1. gaseous Ta(NMe2), name: (dimethylamido)tantalum: binary-encounter-Bethe (BEB) theory on Hartree-Fock orbitals with an ωB97M-V threshold (remark: not checked against measurements; its ionization threshold is unsure; Hartree-Fock's electronic state may differ from DFT's) Maxwellian EII rate coefficient at kT_e = 2 eV 1.8e-15 m³/s, Maxwellian EII rate coefficient at kT_e = 3 eV 8.6e-15 m³/s, Maxwellian EII rate coefficient at kT_e = 5 eV 3.6e-14 m³/s, Maxwellian EII rate coefficient at kT_e = 10 eV 1.3e-13 m³/s
2. gaseous TeH(NMe2), name: (dimethylamido)hydridotellurium: binary-encounter-Bethe (BEB) theory on Hartree-Fock orbitals with an ωB97M-V threshold (remark: not checked against measurements) Maxwellian EII rate coefficient at kT_e = 2 eV 7.2e-16 m³/s, Maxwellian EII rate coefficient at kT_e = 3 eV 4.4e-15 m³/s, Maxwellian EII rate coefficient at kT_e = 5 eV 2.3e-14 m³/s, Maxwellian EII rate coefficient at kT_e = 10 eV 1e-13 m³/s
3. gaseous Mo(CO)5(PH3), name: pentacarbonyl(phosphine)molybdenum: binary-encounter-Bethe (BEB) theory on Hartree-Fock orbitals with an ωB97M-V threshold (remark: not checked against measurements; Hartree-Fock's electronic state may differ from DFT's) Maxwellian EII rate coefficient at kT_e = 2 eV 1.3e-15 m³/s, Maxwellian EII rate coefficient at kT_e = 3 eV 6.8e-15 m³/s, Maxwellian EII rate coefficient at kT_e = 5 eV 3.3e-14 m³/s, Maxwellian EII rate coefficient at kT_e = 10 eV 1.5e-13 m³/s
4. gaseous Si(CF3)Cl3, name: trichloro(trifluoromethyl)silane: binary-encounter-Bethe (BEB) theory on Hartree-Fock orbitals with an ωB97M-V threshold (remark: not checked against measurements) Maxwellian EII rate coefficient at kT_e = 2 eV 9.9e-17 m³/s, Maxwellian EII rate coefficient at kT_e = 3 eV 1.3e-15 m³/s, Maxwellian EII rate coefficient at kT_e = 5 eV 1.2e-14 m³/s, Maxwellian EII rate coefficient at kT_e = 10 eV 7.7e-14 m³/s